| formula | symmetry | functional | result |
|---|---|---|---|
| tetragonal Fe₂CuNi | P4/mmm | MACE-MPA-0 (machine-learned potential) | bulk modulus B0 173 GPa |
| 3R-MoSSe | R3m | PET-OMAD-S+D3(BJ) (machine-learned potential) | E_f -0.9 eV atom⁻¹ |